First-principles data

formula; symmetry; functional; shear modulus G [GPa]; E [GPa]
NaIn5Se5S3; R3m; r2SCAN+rVV10; 21; 56
Cu2Li2NiZn; C2/m; DFT (r2SCAN); 43; 111
La2Rh2In; P4/mbm; DFT (r2SCAN); 26.2; 71
Hg3O2(SO4); P-1; r2SCAN+rVV10; 18; 48
BaKO6W2; P4/mmm; DFT (r2SCAN); 119; 301
GaNaO2; R-3m; DFT (r2SCAN); 84; 210
HgMnO3; R-3c; DFT (r2SCAN); 94; 244
Br2IK; Pnma; r2SCAN+rVV10; 6; 16
LiO4RbTe; P21/m; r2SCAN+rVV10; 27; 70
GdPtSb; F-43m; DFT (r2SCAN); 48.6; 126
perovskite CeN3Ta; Pnma; DFT (PBE); 120.3; 307
dolomite-type C2MgO6Sr; -; DFT (r2SCAN); 38; 100